## lead aluminum zirconium oxide PbAl2ZrO6 in R32
rev-vdW-DF2 results
hole conductivity effective mass (directional harmonic mean): 1.391 m_0

## Sc-Mo-Cr compound ScMo2Cr in P2/m
DFT-LDA results
volume per atom: 14.8 Å³ per atom